First-principles data

At the HISS level, AlPtNi$_{12}$Cu$_{2}$ [I4/mmm] (remark: doubtful: it includes the strain energy of another functional's geometry) shows a ΔH$_{mix}$ relative to PtNi$_{6}$Cu (P4/mmm) and AlNi$_{6}$Cu (P4/mmm) of -28.47 meV atom⁻¹.